| crystal | case | method | remark | result |
|---|---|---|---|---|
| 4H-SiC | Y at the C position (Y_C), polytype 4H, site C(k), defect charge +2, unpaired electrons: 1, Y off-site after relaxation, defect density 1e20 cm^-3, scattering by free carriers excluded | HSE06 (partly with r²SCAN force constants) + T-matrix and Boltzmann transport | the same calculation in r2SCAN missed its lab check on dopants that give free carriers; the defect's scattering is probably a little low; leaves out scattering by the defect's spin or reorientation; from a small supercell, whose images affect the defect strongly | 300 K lattice thermal conductivity k⊥c 115 W/(m·K); c-axis lattice thermal conductivity κL at 300 K 112 W/(m·K) |
| cubic BAs | Ru at the B position (Ru_B), defect charge +1, carrier-phonon scattering not included | r²SCAN + T-matrix and Boltzmann transport | this method missed its lab check on dopants that give free carriers | lattice thermal conductivity at 300 K for a defect concentration of 1 × 10¹⁷ cm⁻³ 1420 W/(m·K); lattice thermal conductivity (LTC) with 1 × 10^18 defects/cm^3 at T = 300 K 1210 W/(m·K); κL at 300 K with 1 × 10¹⁹ defects/cm³ 567 W/(m·K); phononic thermal conductivity at 300 K with 1 × 10²⁰ defects per cubic centimeter 151 W/(m·K); phonon thermal conductivity at 300 K and a defect density of 1 × 10²¹ cm⁻³ 46.9 W/(m·K) |